Formula; Symmetry; Functional; Result
barium lanthanum nickel telluride BaLaNiTe3; Cmcm, no. 63; r2SCAN+rVV10; "a-axis electron effective mass 1.4 mₑ; electron effective mass along the b axis 1.7 mₑ; effective electron mass in the c direction 1.9 mₑ"
BaSeO3; Pnma; r²SCAN; "effective electron mass in the c direction 1.7 mₑ; electron effective mass along the b axis 2.7 mₑ; a-axis electron effective mass 12 mₑ"
barium manganese uranium sulfide Ba3MnUS6; R-3c, no. 167; r2SCAN+rVV10; "m_n* parallel to the (001) plane 27 mₑ; effective electron mass in the c direction 26 mₑ"
Rb2Nb3O5Cl7; C2/c, no. 15; r²SCAN; "electron effective mass along the b axis 8.7 mₑ; electron mass 14° off the c-axis 18 mₑ"